{"compound": "Rb₂LiY₄CuTa₈O₂₈", "space_group": "C2", "method": "DD-RSH-CAM", "calculated DD-RSH-CAM band gap [eV]": 4.85}
{"compound": "Pb2Sb3O9Br", "space_group": "P-3", "method": "DD-RSH-CAM", "calculated DD-RSH-CAM band gap [eV]": 3.86}
{"compound": "BaZnO₂ (barium zincate)", "space_group": "P3₁21", "method": "DD-RSH-CAM", "calculated DD-RSH-CAM band gap [eV]": 5.44}
{"compound": "Li₂CaS₂", "space_group": "P3̄m1", "method": "DD-RSH-CAM", "calculated DD-RSH-CAM band gap [eV]": 5.38}